Calculated properties

Compound	Case	Method	Remark	Quadrupole coupling C_Q of ¹⁷O [MHz]
low-density amorphous structure of InGaZnO$_4$ at 4.75 grams per cubic centimetre	O atom (bonded to 2 In and 1 Zn; 3.10 Å from the defect) at an O vacancy holding two H (charge +2; as one H on metal and a hydroxyl; the missing O was bonded to 2 In and 1 Ga; nearest metals Ga at 1.7 Å, In at 2.0 Å, In at 2.4 Å, Ga at 3.3 Å and Zn at 3.8 Å)	HSE06 on r²SCAN geometries	such values missed their lab check; a learned potential made the glass	5.56